wurtzite AlN doped with 33.3% Nd on the cation sites, cell and ions relaxed to zero stress, one Al32Nd16N48 SQS cell, single ferroelectric domain by HSE06 (remark: not checked against measurements) → piezoelectric modulus e33 1.50 C m⁻², piezoelectric modulus e31 -0.86 C m⁻², piezoelectric modulus e15 -0.59 C m⁻², effective piezoelectric stress coefficient e31,f of a clamped film -1.55 C m⁻²
polar orthorhombic (Pca21) HfO2 with Mg on 6.25% of the cation sites and compensating vacancies on 3.12% of the O sites, (001) film at 0% biaxial strain, one quasi-random Hf30Mg2O62 cell, single domain, axis 1 the long one and 3 along the polarization as counted from fluorite by r2SCAN+rVV10 (remark: not checked against measurements) → piezoelectric modulus e33 -0.83 C m⁻², piezoelectric modulus e31 -0.81 C m⁻², piezoelectric modulus e32 -1.07 C m⁻², piezoelectric modulus e15 0.00 C m⁻², piezoelectric modulus e24 0.65 C m⁻²
wurtzite GaN co-doped with Be (4.17% of cation sites) and Sn (4.17% of cation sites), cell and ions relaxed to zero stress, one Ga44Be2Sn2N48 SQS cell, single ferroelectric domain by r²SCAN (remark: not checked against measurements) → piezoelectric modulus e33 0.73 C m⁻², piezoelectric modulus e31 -0.40 C m⁻², piezoelectric modulus e15 -0.27 C m⁻², effective piezoelectric stress coefficient e31,f of a clamped film -0.58 C m⁻²
wurtzite Al0.83Sc0.17N doped with 8.33% Gd on the cation sites, cell and ions relaxed to zero stress, one Al36Sc8Gd4N48 SQS cell, single ferroelectric domain by LDA (remark: not checked against measurements) → piezoelectric modulus e33 2.31 C m⁻², piezoelectric modulus e31 -0.76 C m⁻², piezoelectric modulus e15 -0.35 C m⁻², effective piezoelectric stress coefficient e31,f of a clamped film -2.03 C m⁻²
wurtzite AlN doped with 16.7% Y on the cation sites, cell and ions relaxed to zero stress, one Al40Y8N48 SQS cell, single ferroelectric domain by HSE06 (remark: not checked against measurements) → piezoelectric modulus e33 1.83 C m⁻², piezoelectric modulus e31 -0.74 C m⁻², piezoelectric modulus e15 -0.38 C m⁻², effective piezoelectric stress coefficient e31,f of a clamped film -1.51 C m⁻²
oxygen-deficient, strontium-doped HfO2 in the polar Pca21 structure (compensating vacancies on 3.12% of O sites, dopants on 6.25% of cation sites and filling adjacent cation layers one by one along the c axis), fully relaxed Hf30Sr2O62 supercell, single-domain, x_1 along the long axis and x_3 along P, with P referenced to fluorite by HSE06 (remark: not checked against measurements) → piezoelectric modulus e33 -1.00 C m⁻², piezoelectric modulus e31 -1.36 C m⁻², piezoelectric modulus e32 -1.77 C m⁻², piezoelectric modulus e15 -0.25 C m⁻², piezoelectric modulus e24 0.44 C m⁻²
wurtzite GaN doped with 25% Sc on the cation sites, cell and ions relaxed to zero stress, one Ga36Sc12N48 SQS cell, single ferroelectric domain by r2SCAN+rVV10 (remark: not checked against measurements) → piezoelectric modulus e33 1.52 C m⁻², piezoelectric modulus e31 -0.53 C m⁻², piezoelectric modulus e15 -0.27 C m⁻², effective piezoelectric stress coefficient e31,f of a clamped film -1.21 C m⁻²
wurtzite AlN co-doped with Ca (33.3% of cation sites) and V (16.7% of cation sites), cell and ions relaxed to zero stress, one Al24Ca16V8N48 SQS cell, single ferroelectric domain by r2SCAN+rVV10 (remark: not checked against measurements) → piezoelectric modulus e33 0.77 C m⁻², piezoelectric modulus e31 -0.73 C m⁻², piezoelectric modulus e15 -0.41 C m⁻², effective piezoelectric stress coefficient e31,f of a clamped film -1.09 C m⁻²
Pca2₁ ZrO2 with 9.38% Ba on cation sites, compensated by vacancies on 4.69% of O sites, no applied stress, random alloy modelled by one Zr29Ba3O61 SQS, single-domain, axis convention: 1 the longest axis, 3 parallel to P on the fluorite-referenced branch by r2SCAN+rVV10 (remark: not checked against measurements; the polar phase is strongly distorted) → piezoelectric modulus e33 -1.03 C m⁻², piezoelectric modulus e31 -0.04 C m⁻², piezoelectric modulus e32 -1.18 C m⁻², piezoelectric modulus e15 0.24 C m⁻², piezoelectric modulus e24 0.43 C m⁻²
polar orthorhombic (Pca21) Hf0.5Zr0.5O2 with Gd on 6.25% of the cation sites and compensating vacancies on 1.56% of the O sites, (001) film at +1% biaxial strain, one quasi-random Hf15Zr15Gd2O63 cell, single domain, axis 1 the long one and 3 along the polarization as counted from fluorite by PBEsol (remark: not checked against measurements) → piezoelectric modulus e33 -1.66 C m⁻², piezoelectric modulus e31 -1.83 C m⁻², piezoelectric modulus e32 -1.62 C m⁻², piezoelectric modulus e15 -0.34 C m⁻², piezoelectric modulus e24 0.61 C m⁻²
polar orthorhombic (Pca21) ZrO2 with uncompensated vacancies on 1.56% of the O sites, (111) film at -2% biaxial strain, Zr32O63 cell, single domain, axis 1 the long one and 3 along the polarization as counted from fluorite by r2SCAN+rVV10 (remark: not checked against measurements) → piezoelectric modulus e33 -2.44 C m⁻², piezoelectric modulus e31 -1.24 C m⁻², piezoelectric modulus e32 -2.06 C m⁻², piezoelectric modulus e15 -0.14 C m⁻², piezoelectric modulus e24 0.74 C m⁻²
layer-ordered wurtzite GaN with Sc on 41.7% of cation sites, filling one basal plane after the next adjacent one, unstrained single-domain Ga28Sc20N48 supercell by PBEsol (remark: not checked against measurements) → piezoelectric modulus e33 1.09 C m⁻², piezoelectric modulus e31 -0.38 C m⁻², piezoelectric modulus e15 -0.33 C m⁻², effective piezoelectric stress coefficient e31,f of a clamped film -0.88 C m⁻²
wurtzite Al0.67Sc0.33N with In on 16.7% of the cation sites, stress-free, one quasi-random Al24Sc16In8N48 cell, single domain by PBEsol (remark: not checked against measurements) → piezoelectric modulus e33 2.31 C m⁻², piezoelectric modulus e31 -0.70 C m⁻², piezoelectric modulus e15 -0.28 C m⁻², effective piezoelectric stress coefficient e31,f of a clamped film -2.20 C m⁻²
wurtzite ZnO co-doped with Na (25% of cation sites) and Ga (25% of cation sites), cell and ions relaxed to zero stress, one Zn24Na12Ga12O48 SQS cell, single ferroelectric domain by HSE06 (remark: not checked against measurements) → piezoelectric modulus e33 1.13 C m⁻², piezoelectric modulus e31 -0.37 C m⁻², piezoelectric modulus e15 -0.30 C m⁻², effective piezoelectric stress coefficient e31,f of a clamped film -0.90 C m⁻²
wurtzite GaN with Be on 8.33% of the cation sites and Si on 8.33% of the cation sites, stress-free, one quasi-random Ga40Be4Si4N48 cell, single domain by r2SCAN+rVV10 (remark: not checked against measurements) → piezoelectric modulus e33 0.65 C m⁻², piezoelectric modulus e31 -0.41 C m⁻², piezoelectric modulus e15 -0.26 C m⁻², effective piezoelectric stress coefficient e31,f of a clamped film -0.56 C m⁻²
wurtzite ZnO with Sc on 4.17% of the cation sites and compensating vacancies on 2.08% of the cation sites, stress-free, one quasi-random Zn45Sc2O48 cell, single domain by r2SCAN+rVV10 (remark: not checked against measurements; functionals disagree widely) → piezoelectric modulus e33 2.04 C m⁻²
wurtzite GaN doped with 8.33% B on the cation sites, cell and ions relaxed to zero stress, one Ga44B4N48 SQS cell, single ferroelectric domain by r²SCAN (remark: not checked against measurements) → piezoelectric modulus e33 0.51 C m⁻², piezoelectric modulus e31 -0.35 C m⁻², piezoelectric modulus e15 -0.23 C m⁻², effective piezoelectric stress coefficient e31,f of a clamped film -0.47 C m⁻²
wurtzite Ga0.75Sc0.25N doped with 4.17% B on the cation sites, cell and ions relaxed to zero stress, one Ga34Sc12B2N48 SQS cell, single ferroelectric domain by r2SCAN+rVV10 (remark: not checked against measurements) → piezoelectric modulus e33 1.46 C m⁻², piezoelectric modulus e31 -0.51 C m⁻², piezoelectric modulus e15 -0.24 C m⁻², effective piezoelectric stress coefficient e31,f of a clamped film -1.18 C m⁻²
wurtzite GaN co-doped with Mg (8.33% of cation sites) and Ti (8.33% of cation sites), cell and ions relaxed to zero stress, one Ga40Mg4Ti4N48 SQS cell, single ferroelectric domain by LDA (remark: not checked against measurements) → piezoelectric modulus e33 1.05 C m⁻², piezoelectric modulus e31 -0.47 C m⁻², piezoelectric modulus e15 -0.28 C m⁻², effective piezoelectric stress coefficient e31,f of a clamped film -0.80 C m⁻²
Al0.75Sc0.25N:P (wurtzite, 4.17% of anion sites substituted), cell and ions relaxed to zero stress, one Al36Sc12P2N46 SQS cell, single ferroelectric domain by LDA (remark: not checked against measurements) → piezoelectric modulus e33 2.24 C m⁻², piezoelectric modulus e31 -0.70 C m⁻², piezoelectric modulus e15 -0.27 C m⁻², effective piezoelectric stress coefficient e31,f of a clamped film -1.83 C m⁻²
charge-compensated Ga/Sc co-doped polar orthorhombic ZrO2 (Pca2_1) with Ga on 6.25% and Sc on 6.25% of cation sites and vacancies on 3.12% of O sites, no applied stress, random alloy modelled by one Zr28Ga2Sc2O62 SQS, single-domain, axis convention: 1 the longest axis, 3 parallel to P on the fluorite-referenced branch by r²SCAN (remark: not checked against measurements; the polar phase is strongly distorted; functionals disagree widely) → piezoelectric modulus e33 -0.97 C m⁻²
wurtzite Al0.67Sc0.33N co-doped with Zn (4.17% of cation sites) and Ti (4.17% of cation sites), cell and ions relaxed to zero stress, one Al28Sc16Ti2Zn2N48 SQS cell, single ferroelectric domain by PBEsol (remark: not checked against measurements) → piezoelectric modulus e33 2.92 C m⁻², piezoelectric modulus e31 -0.74 C m⁻², piezoelectric modulus e15 -0.23 C m⁻², effective piezoelectric stress coefficient e31,f of a clamped film -3.07 C m⁻²
Pca2₁ ZrO2 with Gd on 3.12% and Ta on 3.12% of the cation sites, no applied stress, random alloy modelled by one Zr30GdTaO64 SQS, single-domain, axis convention: 1 the longest axis, 3 parallel to P on the fluorite-referenced branch by LDA (remark: not checked against measurements) → piezoelectric modulus e33 -1.83 C m⁻², piezoelectric modulus e31 -1.29 C m⁻², piezoelectric modulus e32 -1.71 C m⁻², piezoelectric modulus e15 -0.18 C m⁻², piezoelectric modulus e24 0.80 C m⁻²
wurtzite AlN co-doped with Sr (4.17% of cation sites) and Hf (4.17% of cation sites), cell and ions relaxed to zero stress, one Al44Sr2Hf2N48 SQS cell, single ferroelectric domain by PBEsol (remark: not checked against measurements) → piezoelectric modulus e33 1.77 C m⁻², piezoelectric modulus e31 -0.62 C m⁻², piezoelectric modulus e15 -0.37 C m⁻², effective piezoelectric stress coefficient e31,f of a clamped film -1.28 C m⁻²
polar o-phase (Pca21) Hf0.5Zr0.5O2 containing uncompensated O vacancies at a site concentration of 1.56%, single-domain (001) epitaxial film at 0% in-plane biaxial strain, single Hf16Zr16O63 SQS, 1 ∥ long axis, 3 ∥ polarization defined relative to the fluorite phase by r²SCAN (remark: not checked against measurements) → piezoelectric modulus e33 -1.52 C m⁻², piezoelectric modulus e31 -1.75 C m⁻², piezoelectric modulus e32 -1.62 C m⁻², piezoelectric modulus e15 -0.27 C m⁻², piezoelectric modulus e24 0.68 C m⁻²
Pca2₁ HfO2 with Gd on 3.12% and Nb on 3.12% of the cation sites, no applied stress, random alloy modelled by one Hf30GdNbO64 SQS, single-domain, axis convention: 1 the longest axis, 3 parallel to P on the fluorite-referenced branch by r2SCAN+rVV10 (remark: not checked against measurements) → piezoelectric modulus e33 -1.45 C m⁻², piezoelectric modulus e31 -1.71 C m⁻², piezoelectric modulus e32 -1.51 C m⁻², piezoelectric modulus e15 -0.24 C m⁻², piezoelectric modulus e24 0.67 C m⁻²
wurtzite Ga0.75Sc0.25N doped with 8.33% B on the cation sites, cell and ions relaxed to zero stress, one Ga32Sc12B4N48 SQS cell, single ferroelectric domain by PBEsol (remark: not checked against measurements) → piezoelectric modulus e33 1.55 C m⁻², piezoelectric modulus e31 -0.39 C m⁻², piezoelectric modulus e15 -0.25 C m⁻², effective piezoelectric stress coefficient e31,f of a clamped film -1.06 C m⁻²
charge-compensated La/Ti co-doped polar orthorhombic Hf0.5Zr0.5O2 (Pca2_1) with La on 6.25% and Ti on 3.12% of cation sites and vacancies on 1.56% of O sites, no applied stress, random alloy modelled by one Zr15Hf14La2TiO63 SQS, single-domain, axis convention: 1 the longest axis, 3 parallel to P on the fluorite-referenced branch by LDA (remark: not checked against measurements) → piezoelectric modulus e33 -1.66 C m⁻², piezoelectric modulus e31 -1.09 C m⁻², piezoelectric modulus e32 -1.55 C m⁻², piezoelectric modulus e15 -0.17 C m⁻², piezoelectric modulus e24 0.78 C m⁻²
wurtzite GaN co-doped with Mg (33.3% of cation sites) and Ta (16.7% of cation sites), cell and ions relaxed to zero stress, one Ga24Mg16Ta8N48 SQS cell, single ferroelectric domain by LDA (remark: not checked against measurements) → piezoelectric modulus e33 1.99 C m⁻², piezoelectric modulus e31 -0.47 C m⁻², piezoelectric modulus e15 -0.24 C m⁻², effective piezoelectric stress coefficient e31,f of a clamped film -1.56 C m⁻²
wurtzite Ga0.75Sc0.25N doped with 16.7% Lu on the cation sites, cell and ions relaxed to zero stress, one Ga28Sc12Lu8N48 SQS cell, single ferroelectric domain by LDA (remark: not checked against measurements) → piezoelectric modulus e33 2.45 C m⁻², piezoelectric modulus e31 -0.62 C m⁻², piezoelectric modulus e15 -0.26 C m⁻², effective piezoelectric stress coefficient e31,f of a clamped film -2.37 C m⁻²
wurtzite Al0.67Sc0.33N doped with 8.33% Y on the cation sites, (0001)-oriented film at -3% biaxial strain, single Al28Sc16Y4N48 special quasirandom structure, monodomain by LDA (remark: not checked against measurements) → piezoelectric modulus e33 1.99 C m⁻², piezoelectric modulus e31 -0.71 C m⁻², piezoelectric modulus e15 -0.55 C m⁻², effective piezoelectric stress coefficient e31,f of a clamped film -1.82 C m⁻²
Hf0.5Zr0.5O2 (Pca2₁), single-domain (001) epitaxial film at +2% in-plane biaxial strain, single Hf16Zr16O64 SQS, 1 ∥ long axis, 3 ∥ polarization defined relative to the fluorite phase by r²SCAN (remark: not checked against measurements) → piezoelectric modulus e33 -2.11 C m⁻², piezoelectric modulus e31 -3.43 C m⁻², piezoelectric modulus e32 -2.07 C m⁻², piezoelectric modulus e15 -0.66 C m⁻², piezoelectric modulus e24 0.47 C m⁻²